clean Ge(100)-p(2×2) with buckled dimers, Al atom (in C4H10Al; bonded to 2 C, and to Ge of the surface) of reacted AlEt3 (split into C4H10Al (on Ge) and C2H5 (on Ge)), 0.78 nm⁻² coverage | r2SCAN+rVV10 (remark: other products may be lower) | d_Al-C: 1.96 Å | adsorbate–surface Al–Ge bond length: 2.44 Å | vertical offset Δz from the highest non-H atom of the pre-adsorption surface: 1.4 Å